Computed values

Cd2SSe [R3m] | strained cells' levels (r²SCAN, without spin-orbit coupling) | electrons' deformation potential 4.1 eV
In5P3S3 [Pmm2] | strained cells' levels (r²SCAN, without spin-orbit coupling) | electrons' deformation potential 2.8 eV
Cd3S4Zn [P-43m] | strained cells' levels (r²SCAN, without spin-orbit coupling) | electrons' deformation potential 4.5 eV
alpha-GaN | strained cells' levels (r²SCAN, without spin-orbit coupling) | electrons' deformation potential 6.7 eV
stannite-type CuGaS4Zn2 | strained cells' levels (r²SCAN, without spin-orbit coupling) | electrons' deformation potential 7.0 eV
S6Sc3Y [P21/m] | strained cells' levels (r²SCAN, without spin-orbit coupling) | electrons' deformation potential 3.1 eV
hexagonal GaO3Y [P63cm] | strained cells' levels (r²SCAN, without spin-orbit coupling) | electrons' deformation potential 4.3 eV
B2CS [I-42d] | strained cells' levels (r²SCAN, without spin-orbit coupling) | electrons' deformation potential 5.8 eV
K3SSe2 [P-62m] | strained cells' levels (r²SCAN, without spin-orbit coupling) | electrons' deformation potential 1.7 eV
GeLiSbTe3 [P3m1] | strained cells' levels (r²SCAN, without spin-orbit coupling) | electrons' deformation potential 2.5 eV
MgGeP2 [I-42d] | strained cells' levels (r²SCAN, without spin-orbit coupling) | electrons' deformation potential 2.3 eV
wurtzite CdSe [P63mc] | strained cells' levels (r²SCAN, without spin-orbit coupling) | electrons' deformation potential 4.1 eV
STe4Zn5 [Imm2] | strained cells' levels (r²SCAN, without spin-orbit coupling) | electrons' deformation potential 5.4 eV
Li2SiTe4Zn [I-42m] | strained cells' levels (r²SCAN, without spin-orbit coupling) | electrons' deformation potential 1.7 eV
Cd3MgTe4 [Amm2] | strained cells' levels (r²SCAN, without spin-orbit coupling) | electrons' deformation potential 4.7 eV
NbO8Se2Y [P21/c] | strained cells' levels (r²SCAN, without spin-orbit coupling) | electrons' deformation potential 0.4 eV